formula, space group, system, functional, remark, result
YSrB₂O₆, R3̄, -, HSE06 hybrid DFT, without LO-TO splitting, ω_max(Γ) 1261 cm^-1
Au₄Pt, I4/m, "biaxial ε_∥ = +0.75%, (100) plane", EAM (force field), -, lowest zone-center optical phonon frequency (negative if imaginary) 63.12 cm^-1